DFT results

At the PET-OMat-S (machine-learned potential) level, spinel Co₂AlO₄ shows an average volume per atom of 10.0 Å^3/atom.